SnSi6Ge7 in Cm by DFT-r2SCAN -> length of lattice vector a 17.34 Å, cell length b 3.977 Å, cell length c 9.734 Å
Ti$_{2}$NbZn in P4/mmm, Ta-on-Nb substitution, 1-in-8 replacement by DFT-r2SCAN -> length of lattice vector a 4.057 Å, cell length c 3.950 Å, ⟨d⟩ from the doped site to its 12 NNs 2.840 Å, relative change in volume per atom -0.034 %